{"formula": "tetragonal Zr₂PdSi₂", "sg": "P4/mbm", "xc": "r2SCAN meta-GGA", "room-temperature resistivity [μΩ-cm]": 58.0}
{"formula": "orthorhombic TaRhPt", "sg": "Imm2", "xc": "DFT (PBEsol)", "room-temperature resistivity [μΩ-cm]": 18.4}
{"formula": "orthorhombic LaYPdCu", "sg": "Amm2", "xc": "DFT (PBEsol)", "room-temperature resistivity [μΩ-cm]": 39.1}
{"formula": "orthorhombic CuSnSb", "sg": "Pmn2₁", "xc": "DFT (PBEsol)", "room-temperature resistivity [μΩ-cm]": 17.2}
{"formula": "RuRhNiAl3", "sg": "P4mm", "xc": "r2SCAN meta-GGA", "room-temperature resistivity [μΩ-cm]": 8.3}
{"formula": "orthorhombic TiTa₂Pt", "sg": "Ama2", "xc": "r2SCAN meta-GGA", "room-temperature resistivity [μΩ-cm]": 28.8}
{"formula": "Nb2TaMo2", "sg": "I4/mmm", "xc": "r2SCAN meta-GGA", "room-temperature resistivity [μΩ-cm]": 8.4}
{"formula": "Ta4GaC2P", "sg": "P-6m2", "xc": "r2SCAN meta-GGA", "room-temperature resistivity [μΩ-cm]": 20.9}
{"formula": "trigonal TiZrV₂N₄", "sg": "P3m1", "case": "at the lattice parameters of TiNbV₂N₄", "xc": "DFT (PBEsol)", "room-temperature resistivity [μΩ-cm]": 46.1}
{"formula": "orthorhombic Zr₂CuB₂", "sg": "Cmmm", "xc": "DFT (PBEsol)", "room-temperature resistivity [μΩ-cm]": 25.2}
{"formula": "Ag5Cu", "sg": "Pmmm", "xc": "r2SCAN meta-GGA", "room-temperature resistivity [μΩ-cm]": 2.3}
{"formula": "rhombohedral Ba₂PtSi", "sg": "R3m", "xc": "DFT (PBEsol)", "room-temperature resistivity [μΩ-cm]": 77.6}
{"formula": "cubic TaMo₇", "sg": "Im3̄m", "xc": "r2SCAN meta-GGA", "room-temperature resistivity [μΩ-cm]": 4.8}
{"formula": "Hf2TaCN", "sg": "R3m", "xc": "DFT (PBEsol)", "room-temperature resistivity [μΩ-cm]": 31.4}
{"formula": "tetragonal ordered Hf₀.₅Ti₀.₅Ru", "sg": "P4/mmm", "case": "at the lattice parameters of HfRu₂In", "xc": "r2SCAN meta-GGA", "room-temperature resistivity [μΩ-cm]": 7.6}
{"formula": "tetragonal Zr₅Cd", "sg": "P4/mmm", "xc": "r2SCAN meta-GGA", "room-temperature resistivity [μΩ-cm]": 67.8}
{"formula": "orthorhombic BaZn", "sg": "Cmcm", "xc": "DFT (PBEsol)", "room-temperature resistivity [μΩ-cm]": 87.4}
{"formula": "ZrMo4VN6", "sg": "R3", "case": "on the lattice of ZrNb4VN6", "xc": "r2SCAN meta-GGA", "room-temperature resistivity [μΩ-cm]": 72.4}
{"formula": "hexagonal PtCd₅", "sg": "P6̄2m", "case": "at the lattice parameters of PtAg₅", "xc": "DFT (PBEsol)", "room-temperature resistivity [μΩ-cm]": 4.2}
{"formula": "CaLuRh2", "sg": "P4/mmm", "xc": "r2SCAN meta-GGA", "room-temperature resistivity [μΩ-cm]": 3.2}
{"formula": "Ti2HfNi", "sg": "P4/mmm", "xc": "r2SCAN meta-GGA", "room-temperature resistivity [μΩ-cm]": 60.5}
{"formula": "rhombohedral Sc₂In₂O", "sg": "R3̄m", "xc": "DFT (PBEsol)", "room-temperature resistivity [μΩ-cm]": 17.1}
{"formula": "MgAgPtZn", "sg": "F-43m", "xc": "DFT (PBEsol)", "room-temperature resistivity [μΩ-cm]": 6.7}
{"formula": "orthorhombic La₂PdPt", "sg": "Amm2", "case": "at the lattice parameters of La₂PdCu", "xc": "DFT (PBEsol)", "room-temperature resistivity [μΩ-cm]": 18.7}